LaAu2ZnAl(100) [#119] (6.3 Å film) was studied in PET-OMAD-S (machine-learned potential), where its surface energy per unit area equals 1.1 J/m².
La8AgSn2(100) [#12] (9.4 Å film) was studied in hybrid DFT (HSE06) (remark: doubtful: it includes the strain energy of another functional's geometry), where its surface energy per unit area equals 0.9 J/m².
Within HISS, Cu2Si(10-10) [#189] (9.9 Å film) (remark: doubtful: it includes the strain energy of another functional's geometry) is found to have a surface energy per unit area of 1.2 J/m².
The (11-20) surface of Cr2GaN [R3m] (4.2 Å film) was studied in DFT (r2SCAN) (remark: doubtful: it includes the strain energy of another functional's geometry), where its surface energy per unit area equals 1.6 J/m².